Calculated properties

Calculations on the YSc2Ir3(110) surface [P4/mmm, No. 123] (4.6 Å film) with r2SCAN yield a mean distance to the nearest neighbour of 2.685 Å, a distance between the film's outermost nuclei of 2.593 Å and a shortest distance between two atoms of 2.636 Å.